Simulation summary

BaCuMnTe3 (Cmcm) by r2SCAN + SOC -> orbital magnetic moment of barium with spins along c 0.003 μB, m_orb(Ba) for M ∥ b -0.001 μB, m_orb(Mn) for M ∥ b 0.039 μB
Zr2MnAu (P4/mmm) by r2SCAN + SOC -> orbital magnetic moment of zirconium with spins along c -0.021 μB, orbital magnetic moment of manganese with spins along c -0.002 μB, Mn orbital moment for magnetization along the a axis 0.003 μB, Au orbital moment for magnetization along the a axis 0.011 μB
Ti2CoNiRh2Al2 (P-4m2) by r2SCAN + SOC -> orbital magnetic moment of cobalt with spins along c 0.039 μB, Co orbital moment for magnetization along the a axis 0.040 μB
Y6FeSn2 (P-62m) by r2SCAN + SOC -> orbital magnetic moment of iron with spins along c 0.047 μB, Fe orbital moment for magnetization along the a axis 0.056 μB
LaCoN (P4_2/mmc) by r2SCAN + SOC -> orbital magnetic moment of lanthanum with spins along c -0.017 μB, La orbital moment for magnetization along the a axis -0.011 μB
K2MnBr5 (I4mm) by r2SCAN + SOC -> Mn orbital moment for magnetization along the a axis 0.030 μB
MnRh6Ir (P4/mmm) by r2SCAN + SOC -> Mn orbital moment for magnetization along the a axis 0.025 μB, m_orb(Mn) for M ∥ b 0.028 μB
ordered Hf0.5Ti0.5Mn (P4/mmm) by r2SCAN + SOC -> orbital magnetic moment of hafnium with spins along c -0.111 μB, Hf orbital moment for magnetization along the a axis -0.068 μB, Ti orbital moment for magnetization along the a axis -0.026 μB
LaFeSiN (P4/nmm) by r2SCAN + SOC -> orbital magnetic moment of iron with spins along c 0.061 μB, orbital magnetic moment of silicon with spins along c -0.003 μB, Fe orbital moment for magnetization along the a axis 0.048 μB, Si orbital moment for magnetization along the a axis -0.001 μB
ScW2Fe9 (R-3m) by r2SCAN + SOC -> orbital magnetic moment of tungsten with spins along c 0.039 μB, Sc orbital moment for magnetization along the a axis -0.006 μB, W orbital moment for magnetization along the a axis 0.051 μB
FePt2Ag (R-3m) by r2SCAN + SOC -> orbital magnetic moment of platinum with spins along c 0.060 μB, Fe orbital moment for magnetization along the a axis 0.040 μB, Pt orbital moment for magnetization along the a axis 0.074 μB
Co8Al (I4/mmm) by r2SCAN + SOC -> orbital magnetic moment of aluminum with spins along c -0.002 μB, Al orbital moment for magnetization along the a axis -0.002 μB